First-principles data

1. Pb2U3S8 (C2/m, monoclinic): r2SCAN+rVV10 nearest neighbours (U–S) 2.64 Å, nearest neighbours (Pb–S) 2.94 Å
2. C12H15ClO3 (P21): r2SCAN+rVV10 nearest neighbours (H–O) 1.02 Å, nearest neighbours (C–H) 1.08 Å, nearest neighbours (C–O) 1.21 Å, nearest neighbours (C–C) 1.49 Å, nearest neighbours (C–Cl) 1.78 Å
3. Ta4VMn5 (P4/mmm, tetragonal): r2SCAN nearest neighbours (V–Mn) 2.59 Å, nearest neighbours (Ta–Mn) 2.62 Å
4. Rb2RuBr6 (Fm-3m, cubic): r2SCAN+rVV10 nearest neighbours (Ru–Br) 2.49 Å, nearest neighbours (Rb–Br) 3.65 Å
5. CsAgPuSe3 (Cmcm, orthorhombic): r2SCAN+rVV10 nearest neighbours (Ag–Se) 2.59 Å, nearest neighbours (Pu–Se) 2.86 Å, nearest neighbours (Cs–Se) 3.59 Å
6. CaYCu10 (Pmmm): r2SCAN nearest neighbours (Cu–Cu) 2.47 Å, nearest neighbours (Y–Cu) 2.90 Å, nearest neighbours (Ca–Cu) 2.91 Å
7. V11Al (Immm): r2SCAN nearest neighbours (V–V) 2.55 Å, nearest neighbours (V–Al) 2.67 Å
8. La4NiSn8 (Pmm2, orthorhombic): r2SCAN nearest neighbours (Ni–Sn) 2.52 Å, nearest neighbours (Sn–Sn) 2.91 Å, nearest neighbours (La–Sn) 3.31 Å
9. BaMg3 (Cmcm): r2SCAN nearest neighbours (Mg–Mg) 3.12 Å, nearest neighbours (Ba–Mg) 3.46 Å
10. EuIr2GeSi (I4mm, tetragonal): r2SCAN nearest neighbours (Ir–Si) 2.37 Å, nearest neighbours (Ir–Ge) 2.48 Å, nearest neighbours (Eu–Ge) 3.18 Å
11. HoTl (Pm-3m, cubic): r2SCAN nearest neighbours (Ho–Tl) 3.25 Å
12. Ti5NbIn4 (P4/mmm, tetragonal): r2SCAN nearest neighbours (Ti–Nb) 2.85 Å, nearest neighbours (Ti–In) 2.90 Å
13. Ti3NbIn2N2 (P3m1, trigonal): r2SCAN nearest neighbours (Ti–N) 2.06 Å, nearest neighbours (Nb–N) 2.20 Å, nearest neighbours (Ti–In) 2.98 Å
14. K3Mg2USe6 (C2/m, monoclinic): r2SCAN+rVV10 nearest neighbours (U–Se) 2.77 Å, nearest neighbours (Mg–Se) 2.78 Å, nearest neighbours (K–Se) 3.25 Å
15. BaAg (Pm-3m): r2SCAN nearest neighbours (Ba–Ag) 3.53 Å
16. V2WMo (P4/mmm, tetragonal): r2SCAN nearest neighbours (V–Mo) 2.65 Å, nearest neighbours (V–W) 2.65 Å
17. LiNbO3-type LiOsO3 (R3c): r2SCAN nearest neighbours (Li–O) 1.94 Å, nearest neighbours (Os–O) 1.94 Å
18. CeRuGeH2 (Cmcm, orthorhombic): r2SCAN nearest neighbours (Ru–H) 1.72 Å, nearest neighbours (Ce–H) 2.37 Å, nearest neighbours (Ru–Ge) 2.63 Å
19. Ta2W2O11 (C2, monoclinic): r2SCAN nearest neighbours (W–O) 1.79 Å, nearest neighbours (Ta–O) 1.81 Å
20. Sr3Rh2Zn (R-3c, rhombohedral): r2SCAN nearest neighbours (Rh–Zn) 2.43 Å, nearest neighbours (Sr–Rh) 3.09 Å
21. Ca3Ga3Si2 (Cmcm, orthorhombic): r2SCAN nearest neighbours (Ga–Ga) 2.37 Å, nearest neighbours (Ga–Si) 2.41 Å, nearest neighbours (Ca–Ga) 3.05 Å, nearest neighbours (Ca–Si) 3.08 Å
22. Ba9Sr2Ca (P4/mmm, tetragonal): r2SCAN nearest neighbours (Ba–Ba) 4.31 Å, nearest neighbours (Ba–Ca) 4.31 Å, nearest neighbours (Ba–Sr) 4.37 Å
23. Ca2CrAsO6 (P21/m, monoclinic): r2SCAN+U nearest neighbours (As–O) 1.81 Å, nearest neighbours (Cr–O) 1.92 Å, nearest neighbours (Ca–O) 2.31 Å
24. Y13Ag2 (P-1): r2SCAN nearest neighbours (Y–Ag) 3.03 Å, nearest neighbours (Y–Y) 3.29 Å